DFT results

trigonal Li2IrBr6 (space group P-31m, no. 162) | vdW-DF2 | DOS near EF (about ±0.4 eV): 0.725 states/eV per atom | spin polarization P close to the Fermi level: -8.32 % | largest on-site spin moment: 0.215 μB
zircon-type BiVO4, (100) face, t_film = 3.7 Å | HSE06 | calculated Eg (direct): 4.706 eV
tetragonal AuCuIn4 (space group P4/mmm, no. 123), (101) face, t_film = 3.7 Å | r²SCAN | DOS near EF (about ±0.2 eV): 0.425 states/eV per atom
orthorhombic Zr5Ti5Ge6 (space group Amm2, no. 38), neutral missing Zr atom (v_Zr) (next to 5 Ge, 5 Ti and 5 Zr), 32-atom supercell | HSE06 | DOS near EF (about ±0.4 eV): 0.426 states/eV per atom
orthorhombic V3Ru5 (space group Pbam, no. 55), (100) face, t_film = 5.2 Å | PBEsol | E_surf: 3.25 J/m2
Ba2ZnSn (space group P21/m), Sb substituting for Sn, 1 in 8 | SOGGA11 (remark: doubtful: it includes the strain energy of another functional's geometry) | substitution energy E_sub: -0.61 eV
orthorhombic Ti2Cr2AlGa11 (space group Fmm2, no. 42) | PBEsol | magnetization M: 0.22 Bohr magnetons per atom
rhombohedral ScCuOS (space group R-3m, no. 166), (11-20) face, t_film = 5.4 Å | PBEsol | ionization potential: 4.32 eV
tetragonal AgHg2BSe4 (space group I-4, no. 82), (100) face, t_film = 11.5 Å | HSE12 | calculated band gap: 1.40 eV
tetragonal Zr5Ru (space group P4/mmm, no. 123), neutral missing Ru atom (v_Ru), 24-atom host supercell, Zr-rich regime | vdW-DF-cx (remark: doubtful: it includes the strain energy of another functional's geometry) | formation energy: 0.96 eV
tetragonal RhPt2 (space group I4_1/amd, no. 141), (001) face, t_film = 5.8 Å | LDA | electron work function: 5.77 eV
hexagonal BaRh6Si4 (space group P-6m2, no. 187), Ge dopant on a Si site (Ge_Si) (9-fold site), 1/12 substitution | BEEF-vdW (remark: doubtful: it includes the strain energy of another functional's geometry) | substitution energy E_sub: 0.92 eV
tetragonal RhCo2 (space group P4/nmm, no. 129), (100) face, t_film = 10.3 Å | PBEsol | average nearest-neighbor distance: 2.420 Å | z_max − z_min of the slab's atomic positions: 8.997 Å | minimum nearest-neighbour distance: 2.335 Å
trigonal SrLaAg2Ge2 (space group P-3m1, no. 164), (11-20) face, t_film = 9.1 Å | r²SCAN | electron work function: 3.65 eV
tetragonal CoPtO4 (space group I4_1md, no. 109), Al dopant on a Co site (Al_Co), 1/4 substitution | mBEEF | DOS near EF (about ±0.4 eV): 0.420 states/eV per atom | spin polarization P close to the Fermi level: -35.14 % | total spin moment per cell: 3.672 μB | largest on-site spin moment: 0.262 μB
monoclinic CsRbPbCd2Se4 (space group Cm, no. 8) | LDA (remark: doubtful: it includes the strain energy of another functional's geometry) | ΔEf: -0.78 eV/atom
monoclinic NbOBr2 (space group C2, no. 5) | r2SCAN+D3(BJ) | atomic volume: 23.0 Å³ per atom
trigonal InSiTe3 (space group P-31m, no. 162), Ru dopant on an In site (Ru_In), 1/6 substitution | r2SCAN+rVV10 | unit-cell parameter a: 7.026 Å | c: 7.160 Å | mean dopant–neighbour distance over the 6 closest atoms: 2.715 Å | change in average atomic volume: -2.502 %
Cu2SiSe3 (space group Imm2), Sb substituting for Se (next to 3 Cu and 1 Si), 1 in 15 | r2SCAN+SOC (remark: doubtful: it includes the strain energy of another functional's geometry) | substitution energy E_sub: 1.72 eV
tetragonal Rb2K2Mg4Bi3Sb (space group I4mm, no. 107) | PBEsol | atomic volume: 33.7 Å³ per atom
tetragonal Ba2InO4 (space group I4/mmm, no. 139) | LDA | DOS near EF (about ±0.2 eV): 1.163 states/eV per atom | Hill shear modulus: 47.01 GPa | Hill Young's modulus EH: 122.1 GPa | single-crystal elastic constant C11: 179.2 GPa | single-crystal elastic constant C12: 51.51 GPa | single-crystal elastic constant C13: 65.61 GPa
trigonal InSnBi (space group P3m1, no. 156), (11-20) face, t_film = 6.8 Å | HSE12s | electron work function: 3.92 eV
tetragonal Ti3CrPt12 (space group P4/mmm, no. 123) | r²SCAN | DOS near EF (about ±0.4 eV): 0.561 states/eV per atom | spin polarization P close to the Fermi level: 29.38 % | largest on-site spin moment: 3.520 μB
monoclinic BaLaAgS3 (space group P2_1/m, no. 11), (010) face, t_film = 8.5 Å | r2SCAN+D4+SOC (remark: doubtful: it includes the strain energy of another functional's geometry) | E_surf: 0.88 J/m2
tetragonal Hf3Ru2Ni (space group P4/mmm, no. 123) | r²SCAN | atomic volume: 16.5 Å³ per atom
monoclinic Pt4CuAl3 (space group C2/m, no. 12), Ga dopant on an Al site (Ga_Al) (next to 4 Al and 8 Pt), 1/12 substitution | PET-OMat-S (machine-learned potential) | substitution energy E_sub: 1.00 eV
tetragonal Zr2TiZn3 (space group P4/mmm, no. 123), (101) face, t_film = 9.2 Å | HSE06 | electron work function: 3.76 eV
triclinic W2Re2SSe7 (space group P1, no. 1), neutral F interstitial (F_i), 24-atom supercell, elemental reference states | PET-MAD-S 1.6 (machine-learned potential) (remark: doubtful: it includes the strain energy of another functional's geometry) | formation energy: -1.70 eV
tetragonal LaPdMnGe2 (space group I-4m2, no. 119), (100) face, t_film = 8.5 Å | r²SCAN (remark: doubtful: it includes the strain energy of another functional's geometry) | E_surf: 1.49 J/m2
tetragonal YIrSi3 (space group I4mm, no. 107), Ga dopant on a Si site (Ga_Si) (5-fold site), 1/15 substitution | LDA | DOS near EF (about ±0.4 eV): 0.286 states/eV per atom
triclinic Bi3SbSe8 (space group P1, no. 1) | rev-vdW-DF2 | calculated band gap: 0.42 eV
cubic Ba2InSbO6 (space group Fm-3m, no. 225), Ta dopant on a Sb site (Ta_Sb), 1/4 substitution | SCAN+rVV10 | calculated width of the largest electronic gap close to EF: 2.384 eV | calculated energy of the lowest unoccupied state relative to the highest occupied state: 2.384 eV